Calculated properties

- As2 Mo1 in C2/m, +4.5% uniaxial strain along [001], other dimensions held: PBEsol lowest optical phonon at the zone centre (negative if imaginary) 124.0 cm⁻¹